First-principles data

cubic antiperovskite Ca3SnO
functional: MACE-MPA-0 (machine-learned potential)
lowest zone-center optical phonon frequency (negative if imaginary): 111.1 cm^-1

FeS (space group P4/nmm), -0.8% biaxial strain in the (001) plane
functional: LDA
lowest zone-center optical phonon frequency (negative if imaginary): 257.5 cm^-1

SrMgOS (space group R3m)
functional: MACE-MPA-0 (machine-learned potential)
lowest zone-center optical phonon frequency (negative if imaginary): 96.42 cm^-1

CdI2-type HfSe2
functional: LDA
lowest zone-center optical phonon frequency (negative if imaginary): 103.5 cm^-1

TiPtSi (space group Pnma), +2% biaxial strain in the (010) plane, other dimensions held
functional: PET-MAD-S 1.6 (machine-learned potential)
lowest zone-center optical phonon frequency (negative if imaginary): 66.05 cm^-1

AgBiPCl, nanosheet, both in-plane lattice constants changed by +1%
functional: LDA
lowest zone-center optical phonon frequency (negative if imaginary): 49.56 cm^-1

PbSe, sheet, +1% biaxial strain in its plane
functional: LDA
lowest zone-center optical phonon frequency (negative if imaginary): 11.82 cm^-1

CsRbPb2I6 (space group P4/mmm)
functional: PET-MAD-S 1.6 (machine-learned potential)
lowest zone-center optical phonon frequency (negative if imaginary): -29.15 cm^-1

cubic perovskite CaNbO3 (space group Pm-3m, cubic)
functional: PBE
lowest zone-center optical phonon frequency (negative if imaginary): -78.52 cm^-1

tetrataenite (NiFe), strained +1.8% in shear between [110] and [001]
functional: CHGNet 0.3.0 (machine-learned potential)
lowest zone-center optical phonon frequency (negative if imaginary): 130.6 cm^-1

ZnO (space group P42/mnm), +2% uniaxial strain along [001], other dimensions held
functional: SevenNet-l3i5 (machine-learned potential)
lowest zone-center optical phonon frequency (negative if imaginary): 54.58 cm^-1

ordered In0.5Al1.5O3 (space group R3, rhombohedral)
functional: PBEsol
lowest zone-center optical phonon frequency (negative if imaginary): 175.8 cm^-1
average ε∞: 3.701
long-wavelength refractive index n∞ averaged over polarisation directions: 1.924
linear birefringence (e-ray index minus o-ray index): -0.027

BaHfInGe2 (space group Cmmm)
functional: PET-OMAD-S (machine-learned potential)
lowest zone-center optical phonon frequency (negative if imaginary): 29.67 cm^-1

NiB (space group P63/mmc), +3% biaxial strain in the (0001) plane
functional: r2SCAN
lowest zone-center optical phonon frequency (negative if imaginary): 190.4 cm^-1

rhombohedral Sb, (0001) biaxial strain, ε = +2%
functional: PBE
lowest zone-center optical phonon frequency (negative if imaginary): 92.21 cm^-1

ordered ZnSe0.5Te0.5 (space group P3m1, trigonal)
functional: LDA
lowest zone-center optical phonon frequency (negative if imaginary): 45.15 cm^-1

CuAu-ordered Ga2PAs (space group P-4m2)
functional: r2SCAN+D4
lowest zone-center optical phonon frequency (negative if imaginary): 110.1 cm^-1

tetragonal PbTiO3
functional: PBEsol
lowest zone-center optical phonon frequency (negative if imaginary): 89.40 cm^-1

β-Li3Sb, (111) biaxial strain, ε = +2.4%
functional: PBE
lowest zone-center optical phonon frequency (negative if imaginary): 140.3 cm^-1
average ε∞: 10.34
long-wavelength refractive index n∞ averaged over polarisation directions: 3.215

tin zinc oxide Sn2Zn3O5 (space group Imm2, orthorhombic)
functional: SevenNet-l3i5 (machine-learned potential)
lowest zone-center optical phonon frequency (negative if imaginary): 32.96 cm^-1

gallium sulfide GaS, nanosheet, uniaxially strained in-plane by +0.5%, normal to a shortest lattice vector
functional: PBE
lowest zone-center optical phonon frequency (negative if imaginary): 67.65 cm^-1

In3PAs2 (space group P3m1)
functional: LDA
lowest zone-center optical phonon frequency (negative if imaginary): 40.08 cm^-1

AgMgHBr2 (space group Pmmm, orthorhombic)
functional: MACE-MPA-0 (machine-learned potential)
lowest zone-center optical phonon frequency (negative if imaginary): -39.28 cm^-1

intermetallic Ti6GaSn (space group P-6m2, hexagonal)
functional: PET-OMat-S (machine-learned potential)
lowest zone-center optical phonon frequency (negative if imaginary): 93.84 cm^-1